La₃Cu₃Al (P2₁/m, monoclinic), neutral missing La atom (15-fold site), simulation box of 28 atoms / r2SCAN+rVV10 / D(E) averaged from about 0.4 eV below to about 0.4 eV above EF 0.833 states/eV per atom
ordered Hf₀.₄Zr₀.₆N (I4/mmm, tetragonal), neutral missing Hf atom, simulation box of 50 atoms / HSE / D(E) averaged from about 0.4 eV below to about 0.4 eV above EF 0.223 states/eV per atom
Heusler MnFe₂Al / GGA-PBEsol (remark: not the ground state) / D(E) averaged from about 0.4 eV below to about 0.4 eV above EF 0.899 states/eV per atom / spin polarization P close to the Fermi level 70.66 % / largest local magnetic moment (spin contribution) 2.176 Bohr magnetons
IrBiSe (P213) / HSE06+BSE / 50th-percentile optical transition energy 3.103 eV
MgCu2GeSe4 (I-42m), (100) surface, 11.4 Å film / r²SCAN / electron affinity (EA) 5.2 eV
TaNb₂N₃ (P3̄m1, trigonal), neutral missing N atom (site 1 of 4), simulation box of 48 atoms / r2SCAN+SOC / D(E) averaged from about 0.4 eV below to about 0.4 eV above EF 0.245 states/eV per atom
WMo2Si6 (Fmmm), (010) surface, 7.8 Å film / r²SCAN / work function Φ 4.6 eV
FeZnSn₂O₆ (R3, rhombohedral), neutral missing Fe atom, simulation box of 40 atoms / GGA-PBEsol / D(E) averaged from about 0.4 eV below to about 0.4 eV above EF 0.255 states/eV per atom / spin polarization P close to the Fermi level -97.81 % / net spin magnetization integrated over the cell 14.03 Bohr magnetons / largest local magnetic moment (spin contribution) 3.714 Bohr magnetons
Ca₅Cu₂Cd (Fmmm, orthorhombic), Al dopant on a Cd site, on 1 of 4 sublattice sites / r²SCAN / substitution energy E_sub 0.3 eV
Ti₂Pd₂Ag (P4/mbm, tetragonal) / HISS / calculated bandgap energy 0.0 eV
AgBiW₂O₈ (C2/m, monoclinic) / r²SCAN / ΔEf -1.9 eV/atom
BaBi5 (Immm), (100) surface, 7.6 Å film / GGA-PBEsol / calculated bandgap energy 0.0 eV